| crystal | space group | case | method | net unpaired spin inside the atomic Voronoi polyhedron [electrons] | atomic s spin population ρ_s (PAW sphere) [electrons] | net p-electron spin within the atom's projector augmented-wave sphere [electrons] | d-orbital spin population in the atom's PAW sphere [electrons] |
|---|---|---|---|---|---|---|---|
| diamond cubic Si | Fd-3m | vacancy of Si next to interstitial O, charge +1, spin 1/2, about C2v symmetry, nucleus: Si with 3 Si at 2.32 to 2.33 Å, with the most spin, mean of 2 alike | HSE06 | 0.326 | 0.010 | 0.108 | -0.001 |